Calculated properties

HfVN2 [Pmmn, No. 59]
functional: PBEsol
remark: not the ground state; doubtful
lowest q = 0 optical phonon frequency ν_opt (minus sign if imaginary): -234.2 cm-1

Hg2STe [I-42d]
functional: r2SCAN
V/N: 30.5 A^3/atom